Simulation summary

Sc-Ag-Au-Zn compound ScAgAu₂Zn₂ (#164) by r²SCAN → states at Fermi level with spin-orbit coupling 0.39 per eV per atom
Hf-Co-Ir compound Hf₂CoIr (#225), 193Ir Mössbauer spectrum by r²SCAN → isomer shift against Ir metal (Ir) 2.00 mm/s